Calculations on a parallel bilayer of MoGe2N4 sliding from AbBcBbA BcCaCcB to AbBcBbA CaAbAaC stacking (sites lettered from the bottom, anions in capitals) with DFT (LDA) (remark: not checked against measurements) yield a shear domain wall energy (Frenkel-Kontorova model) of 1.543 eV/nm, a γ_DW (tensile, Frenkel-Kontorova) of 2.666 eV/nm and a tensile domain-wall width w from the Frenkel-Kontorova (FK) model of 10.93 nm. With r²SCAN+rVV10, we obtain for the AbBcBbA BcCaCcB to AbBcBbA CaAbAaC sliding transition of a parallel WGe₂N₄ bilayer (anion positions in capital letters, lowest atomic plane first) (remark: not checked against measurements) a shear domain wall energy (Frenkel-Kontorova model) of 1.804 eV/nm, a γ_DW (tensile, Frenkel-Kontorova) of 3.069 eV/nm and a tensile domain-wall width w from the Frenkel-Kontorova (FK) model of 10.01 nm. Calculations on a bilayer of H-WSeTe (Se-W-Te from the bottom) on H-WSeTe (Te-W-Se from the bottom) sliding from AbA BcB to AbA CaC stacking (anion positions in capital letters, lowest atomic plane first) with rev-vdW-DF2 (remark: not checked against measurements; sensitive to the choice of valence shells) yield a shear domain wall energy (Frenkel-Kontorova model) of 0.981 eV/nm, a γ_DW (tensile, Frenkel-Kontorova) of 1.518 eV/nm and a tensile domain-wall width w from the Frenkel-Kontorova (FK) model of 5.83 nm.